Simulation summary

trigonal Sn2TaS5Se in P3m1, substitutional Br impurity at the S site (BrS) (site 4 of 5), site fraction 1/20 / r2SCAN+D3(BJ) / near-Fermi-level density of states (DOS, window half-width ≈ 0.4 eV) 0.181 states/eV per atom
WSi2 in Immm, under -0.5% of biaxial strain in the (100) plane / DFT-PBEsol / lattice parameter a 3.186 angstrom / lattice parameter b 3.214 angstrom / unit-cell parameter c 7.775 angstrom
monoclinic Bi2Ir(010) in P2_1/c, film 10.2 angstroms in thickness / DFT-PBEsol / nearest-neighbor distance averaged over all atoms 2.670 angstrom / geometric slab thickness excluding atomic radii 9.013 angstrom / minimum nearest-neighbour distance 2.603 angstrom
Hg2Ca3, (100) film, film thickness ~8 Å / DFT-PBE / theoretical band-gap energy 0.00 eV
trigonal AlCo2Si2(11-20) in P-3m1, film 7.8 angstroms in thickness / DFT-PBE / electron work function 4.71 eV
trigonal Cd2SrAs2(0001) in P-3m1, film 22.0 angstroms in thickness / revTPSS / IP 4.05 eV
monoclinic GaIn2As3(010) in Cc, film 12.6 angstroms in thickness / SevenNet-0+D3(BJ) (machine-learned potential) / surface formation energy 0.66 J/m^2
rhombohedral SnPbI6 in R3, sheet, 2 layers thick / r2SCAN+D3(BJ) / nearest-neighbor distance averaged over all atoms 2.930 angstrom / z_max − z_min of the atomic positions 10.18 angstrom / avg. interlayer spacing 6.729 angstrom
NaGe2N3 in Cmc21, (110) surface, 15.1 Å film / HSE06@PBE / electron affinity χ 2.34 eV
orthorhombic B3P2N in Cmc2_1 / GW (G₀W₀@PBE) / theoretical band-gap energy 2.50 eV
Co2Cu in P-3m1, Fe substituting for Co (site 1 of 4), 12.5% Fe / DFT (r2SCAN) / near-Fermi-level density of states (DOS, window half-width ≈ 0.4 eV) 0.658 states/eV per atom / spin polarisation in the vicinity of the Fermi level -59.30 % / total magnetic moment per cell 15.25 Bohr magnetons / maximum spin magnetic moment on a single atom 2.816 Bohr magnetons
Ti3GeS4Se4, sheet / DFT-PBEsol (remark: doubtful) / electron work function 5.59 eV
RuAl (ruthenium aluminide), (110) film, film thickness ~11 Å / WC / electron work function 4.81 eV
monoclinic Mo3NbAs4 in Pm, substitutional Ge impurity at the As site (GeAs) (site 1 of 4), 1 in every 16, with -1% equibiaxial strain parallel to (001) in the ordered crystal's frame / r2SCAN+D3(BJ)-ATM / near-Fermi-level density of states (DOS, window half-width ≈ 0.4 eV) 0.525 states/eV per atom
trigonal Al2InP2As in P3m1, substitutional Cd impurity at the In site (CdIn), Cd doping level: 25% / DFT-PBE (remark: doubtful: the moment doesn't fit the electron count, so bands are partly filled on this k-mesh) / total magnetic moment per cell 0.554 Bohr magnetons / maximum spin magnetic moment on a single atom 0.077 Bohr magnetons
cubic HgPt3(111) in Pm-3m, film 11.5 angstroms in thickness / optB88-vdW / near-Fermi-level density of states (DOS, window half-width ≈ 0.2 eV) 1.013 states/eV per atom